First-principles data

α-cristobalite SiO2(101) with 4.9 single silanols per nm², etch step (*O)3ZrF + HF(g) + H2O(g) → (*O)2ZrF2···*OH + H2O(g) (HF adding across the Zr-O back bond, with H2O as the proton's relay; Zr in place of the reacting Si atom), 1.63 nm² cell by RPBE//r2SCAN+rVV10 (remark: r2SCAN+rVV10 missed its lab check on barriers; a better way to the gas may need less; a lower path may exist; no saddle was found) => overall barrier (largest rise from any state to a later one, desorption included) 0.48 eV
inward hopping of H at the Ir (100) facet, 1.7 H atoms/nm², from its most stable site on the surface to that up to 2.15 Å deep by BEEF-vdW on rescaled rev-vdW-DF2 geometries (remark: the real surface reconstructs, unlike this one; not fully relaxed) => overall barrier (without zero-point energy) 1.90 eV